First-principles data

formula  case  theory  remark  q_ads (Bader) [e]  Δφ on adsorption [eV]  largest harmonic frequency of the adsorbed species [cm^-1]
N2O* on Cl-precovered Ru(0001), 5.9 Cl nm⁻²  surface cell area 1.02 nm²  rev-vdW-DF2  -  -0.12  0.00  2302
MoO2F2* on F-precovered Mo(110), 10.7 F nm⁻²  surface cell area 1.12 nm²  rev-vdW-DF2  the layer rearranges into a higher form than its reference, and a lower one may exist; the layer has a lower arrangement that the search missed  -1.71  0.70  648